Within SG4, Mo5W (C2/m, #12) is found to have a theoretical band gap of 0.0 eV.
Within r2SCAN, Mg2YSbO6 (R3, #146) (remark: without LO-TO splitting) is found to have a top optical phonon of 699 cm⁻¹.
HgBe3S3Se (R3m, #160) was studied in HSE06, where its theoretical band gap equals 1.1 eV.
Cs2ZrCl6 (P-3m1) (+0.5% uniaxial strain along [1-100]) was studied in HSE06 (remark: without LO-TO splitting), where its top optical phonon equals 320 cm⁻¹.
Within SevenNet-0 (machine-learned potential), ordered Cd0.6Hg0.4Se0.2Te0.8 (R3m, #160) is found to have a shear modulus (Hill average) of 9.73 GPa, a Young's modulus (Hill average) of 26.72 GPa, an elastic constant C11 of 50.39 GPa, an elastic constant C12 of 28.47 GPa, an elastic constant C13 of 26.11 GPa and an elastic constant C33 of 54.63 GPa.
Ti2WC2Si (P63/mmc, #194) was studied in LDA, where its density of states within about 0.4 eV of the Fermi level equals 0.482 states/eV per atom.
AgAsO3 (C2/m, #12) was studied in PBEsol+D3(BJ), where its mean electron mass equals 0.25 electron masses.
Within r2SCAN, AgNaS (F-43m, #216) is found to have a hole mass (harmonic mean over directions) of 0.351 m_e.